MgZnCl4 [C2/m] by PBE+D3(BJ) -> mean atomic volume 21.6 Å³/atom
In₂TeSe [P1] by PBE+D3(BJ) -> calculated widest DOS gap near the Fermi level EF 0.443 eV, calculated highest occupied to lowest unoccupied eigenvalue gap 0.443 eV
PtTe2 [P-3m1] by GGA-PBE -> D(E) averaged from about 0.2 eV below to about 0.2 eV above EF 0.386 states/eV per atom
Cs₂CuNbSe₄ [Fddd], (100) slab, 4.3 Å thick film by HSE06 -> calculated energy band gap 0.00 eV
Cu₃TeS₃Cl [R3m], Se replacing Cl, +0.8% biaxial strain in the (0001) plane, 1/4 doping by GGA-PBE -> energy of substitution 1.37 eV
BaSrTiRuO₆ [P4mm] by r²SCAN -> net spin moment 0.20 μB per atom
Zn₂SSe [Cm] by PBE0@PBE -> calculated energy band gap 3.54 eV
SnO2 [P3121] by r²SCAN -> elastic stiffness c11 17.05 GPa, elastic stiffness c12 13.40 GPa, elastic stiffness c13 8.14 GPa, elastic stiffness c33 46.05 GPa, elastic stiffness c44 2.02 GPa
Li₃Sb [Pm3̄m], neutral Li-on-Sb antisite defect, calculated in a cell of 32 atoms by LDA -> D(E) averaged from about 0.4 eV below to about 0.4 eV above EF 0.276 states/eV per atom
CsErSe4 [P4/nbm] by HSE06+D3(BJ)-ATM (remark: not the ground state) -> largest atomic spin magnetic moment 2.999 Bohr magnetons
In₃Al₂P₂As₃ [R3m], (112̄0) slab, 8.3 Å thick film by r²SCAN -> electron affinity 3.89 eV
SnO [Pmn2₁], 2D sheet, thickness of 4 layers by PBE+D3(BJ) -> electron affinity 3.36 eV; vs lab value: SnO (P4/nmm): electron affinity 3.8 eV (printed film about 4 nm thick, UPS)
Pb₄S₂SeTe [R3m], (112̄0) slab, 4.4 Å thick film by r²SCAN0 -> electron affinity 2.72 eV
CoFe [P21/m], (010) surface, 11.8 Å film by GGA-PBEsol -> work function Φ 4.97 eV
CsCl-type RuAl, (110) slab, 10.6 Å thick film by GGA-PBE -> D(E) averaged from about 0.2 eV below to about 0.2 eV above EF 0.990 states/eV per atom
L1₁-ordered PtCu, neutral Cu-site vacancy, calculated in a cell of 32 atoms by GGA-PBEsol -> D(E) averaged from about 0.4 eV below to about 0.4 eV above EF 0.555 states/eV per atom